Simulation summary

## In2Al3PAs4 in Imm2, #44
r2SCAN results
volume: 24.4 A^3/atom

## Sr3NiN2O in P4/mmm, #123, biaxially strained by +1.5% in the (001) plane, cell otherwise fixed
PBEsol results
magnetization M: 0.00 Bohr magnetons per atom

## O in P42/mnm
LDA results
volume: 14.9 A^3/atom

## In4AlP4Sb in Imm2, #44, at a pressure of 4 GPa
LDA results
hole conductivity effective mass (directional harmonic mean): 0.150 m0